Calculations on CaPN in P21/m (in the unit cell of CaAsN) with r2SCAN (remark: without LO-TO splitting) yield a highest Γ-point phonon frequency of 903 cm⁻¹.
Calculations on KAlS2 in C2 with HSE06 yield a computed energy gap of 4.4 eV.
Calculations on CuZn3Te4 in P-43m (-2% biaxial strain in the (110) plane) with HSE06 yield a volume per atom of 27 Å³ per atom.
Calculations on HgP2 in P63/mmc (at p = 8 GPa) with r²SCAN+D3(BJ) (remark: doubtful: it relaxed to a cell whose proportions differ from the given one's by over 8%) yield a D(E) averaged from about 0.2 eV below to about 0.2 eV above E_F of 0.219 states/eV per atom.
With PBEsol, we obtain for Hf2GeN in P63/mmc (-2.4% biaxial strain parallel to (0001)) a volume per atom of 15 Å³ per atom.
With PBEsol, we obtain for Ca2CdAsSb in Cmc21 (remark: doubtful) an ε_∞ (isotropic average) of 12.21 and a mean long-wavelength refractive index of 3.494.
With PET-MAD-S 1.6 (machine-learned potential), we obtain for ScAl3N4 in Amm2 (-1% biaxial strain in the (010) plane) a volume per atom of 11 Å³ per atom.
With PET-OMat-S (machine-learned potential), we obtain for SnSiGe2 in P3m1 (at 4.5 GPa) a volume per atom of 24 Å³ per atom.